| crystal | space group | theory | B_0 [GPa] |
|---|---|---|---|
| normal spinel Mg2SnO4 | Fd-3m | r2SCAN+U | 158 |
| BaY4O6 (barium yttrium oxide) | Cmcm | r2SCAN | 131 |
| Nb2Si (niobium silicide) | I4/mcm | r2SCAN+rVV10 | 204 |
| Zr3TiN4 (zirconium titanium nitride) | Cmmm | r2SCAN | 265 |